Formula & System & Functional & Remark & log10 of the backward rate constant in site⁻¹ s⁻¹ at 300 °C and unit coverages \\
\hline
H$_{2}$O$_{2}$* → OOH* + H* on Rh(111) precovered with 9.9 CO/nm² & 1.01 nm² cell & harmonic transition-state theory on optB88-vdW//rev-vdW-DF2 & the same calculation in rev-vdW-DF2 missed its lab check on clean surfaces' barriers; an adsorbed state may be short-lived & 7.5 \\
O$_{2}$* → 2 O* on Me-amd-precovered Ru(10-15) (2.4 Me-amd nm⁻²) & 1.69 nm² cell, Me-amd: N,N'-dimethylacetamidinate & harmonic transition-state theory on optB88-vdW//rev-vdW-DF2 & the same calculation in rev-vdW-DF2 missed its lab check on clean surfaces' barriers & -17.6 \\
the reaction MoH2Cp2* + O* → MoH2(Cp)* + cyclo[CH(O)CHCHCHCH]* on Mo(321) & - & harmonic transition-state theory on RPBE//rev-vdW-DF2 & the path's real top is probably higher; only an estimate, as no saddle converged & -3.4 \\